First-principles data

We ran r2SCAN+rVV10 on the reaction [C4H6O2]H* + RuO4 → [C4H6O2]ORuO2(OH)* at a full inhibitor layer of butanoic acid (bound by nPrCOOH → C4H7O2* + ½ H2; 6.3 per nm²) on Ru (0001), bare (1.57 nm² supercell) (remark: not checked against measurements; an unconfirmed saddle) and found that its transition-state energy (relative to the separated reactants) is 0.56 eV.

When the reaction Cl* + HfCp(NMe2)3 → NMe2* + Hf(C5H5)Cl(NMe2)2 (HfCp(NMe2)3 = (cyclopentadienyl)tris(dimethylamido)hafnium) on Cl/NH-terminated β-Si3N4(0001) (6.0 Cl nm⁻², 6.0 NH nm⁻²) (10 Pa gas pressure, 1.50 nm² cell) is calculated with transition-state theory on optB88-vdW//r2SCAN+rVV10 (remark: r2SCAN+rVV10 missed its lab check on sticking probabilities), the Arrhenius activation energy of the reaction from the adsorbed state (250 °C) is 2.75 eV, the log10 of the rate constant of the reaction from the adsorbed state in s⁻¹ (250 °C) is -18.0, the log10 of the reverse rate constant in s⁻¹ (250 °C) is -22.4 and the log10 of the reaction probability per collision (250 °C) is -30.1.

When the reaction Mo(CO)6 → Mo(CO)5* + CO* at a full inhibitor layer of (dimethylamino)dimethyl(octyl)silane (bound by SiMe2(nOct)(NMe2) → SiC12H28N* + ½ H2; 1.1 per nm²) on bare TiN(100) (1.78 nm² cell, gas at 10 Pa) is calculated with transition-state theory on rev-vdW-DF2//r2SCAN+rVV10 (remark: not checked against measurements; from a constrained structure, not a true saddle; its electronic state is in doubt; the product can fall back, so it assumes a further step that takes 1 s; with estimated vibrations), the log10 of the net rate per site in s⁻¹, ignoring competing reactions (150 °C) is -8.5, the log10 of the net rate per site in s⁻¹, ignoring competing reactions (250 °C) is -9.9 and the log10 of the net rate per site in s⁻¹, ignoring competing reactions (350 °C) is -10.8.

When the reaction Ru(PhEt)(Et-chd·H)* + H2 → Ru(Et-chd·H)(H2)* + PhEt (with further changes of bonds) on O-Ru(PhEt)(Et-chd·H)* on a-HfO2 (6.7 OH per nm²), formed by reaction of Ru(PhEt)(Et-chd) with O-H* (10 Pa gas pressure, 1.19 nm² cell) is calculated with transition-state theory on ωB97M-V//r2SCAN+rVV10 (remark: not checked against measurements; a lower path may exist; one patch of a glass that a learned potential made; other bonds change too; the precursor's own reaction is doubtful; the saddle covers only part of the step; with estimated vibrations), the log10 of the net rate per site in s⁻¹, ignoring competing reactions (150 °C) is -12.8, the log10 of the net rate per site in s⁻¹, ignoring competing reactions (250 °C) is -9.8, the log10 of the net rate per site in s⁻¹, ignoring competing reactions (350 °C) is -7.7 and the log10 of the net rate per site in s⁻¹, ignoring competing reactions (450 °C) is -6.3.